Calculated properties

| compound | space group | system | theory | ΔEf [eV atom⁻¹] |
|---|---|---|---|---|
| orthorhombic CuMnTeO₄F₂ | Pna2₁ | - | r2SCAN+U | -1.61 |
| trigonal CrZr₂AsSe₄ | P3m1 | - | r2SCAN+rVV10 | -1.27 |
| monoclinic GeSb₂Se₅ | C2/m | - | r2SCAN+rVV10 | -0.28 |
| tetragonal NdInVN₃ | P4/mmm | - | r2SCAN | -0.93 |
| tetragonal Zr₂VMo₅N₃ | P4/mmm | - | r2SCAN | -0.87 |
| tetragonal GdY₃RuI₅ | P4₂/nnm | - | r2SCAN | -1.27 |
| Ac4Ni4Hf3Sn4F8 | P-3m1 | - | HSE06 | -2.36 |
| hexagonal Ca₃Mo₉P₄ | P6₃/mmc | - | r2SCAN | -0.46 |
| WOs | P-6m2 | - | r2SCAN | 0.14 |
| MoC2 | P321 | no spin | r2SCAN | 0.12 |
| monoclinic Bi₂Ge₂S₅ | P2₁/m | - | r2SCAN+rVV10 | -0.33 |
| monoclinic Sr₂Cu₂IrO₅ | C2/c | - | r2SCAN | -1.65 |
| HfSnTe3 | R-3 | - | r2SCAN | -0.59 |
| monoclinic InGa₃S₆ | Cm | - | r2SCAN+rVV10 | -0.77 |
| orthorhombic RhNb₂O₇ | Pnma | - | r2SCAN+rVV10 | -2.30 |
| tetragonal YNiHfN₃ | P4/nmm | - | r2SCAN | -1.08 |